Simulation summary

[HSE06] O-deficient site (V_O) with 2 H added, close to the a-Al2O3/a-InGaZnO4 interface, 1.4 Å from interface 2 on the amorphous Al2O3 side (remark: one site in one model; one charge is only metastable; this method missed its lab check): thermodynamic charge-state transition energy (+2/0) measured from the valence band top of amorphous InGaZnO4 = 3.87 eV